With r2SCAN+rVV10, we obtain for triclinic CoK₄P₂S₈ (P1̄) an energy above hull (E_hull) of 34 meV per atom, a cohesive energy (E_coh) of 3.66 eV per atom and a crystal density of 2.36 g/cm³.